DFT results

When the Cu-B pair (Cu_{i}–B_{Si}) in α-quartz silica (net spin 0 μB at charge 0 and 1 μB at charge -1) is calculated with DD-r2SCAN (remark: one charge is never the lowest (negative U)), the total mass-weighted distortion ΔQ (0/-1) is 5.15 amu^½ Å and the maximum atomic displacement between charge states 0 and -1 is 0.53 angstrom.
When an N atom (in a molecule with no bond to the surface; bonded to 3 C; one of 2 alike) of intact adsorbed 1,3-dimethylimidazol-2-ylidene on Si(100)-(2×1) slab with one OH at the same end of every dimer in a row and one H at the opposite end (coverage 0.85 per nm²) is calculated with HSE06 ΔSCF on r2SCAN+rVV10 geometries (remark: not checked against measurements; the surface is metastable, as it has a lower form; at best metastable, as a reacted form is lower; less sure, as electrons probably drifted into a level that the hole pulls down), the N 1s binding-energy shift from the gas-phase IMe reference (N bonded to 3 C) is 0.26 eV.